Calculated properties

When monoclinic PtGa₂I₆Cl₂ (C2/m, No. 12) is calculated with r2SCAN+rVV10, the mean Bader charge (Pt) is -0.02 e, the mean Bader charge (Ga) is 1.20 e, the mean Bader charge (I) is -0.20 e and the mean Bader charge (Cl) is -0.59 e.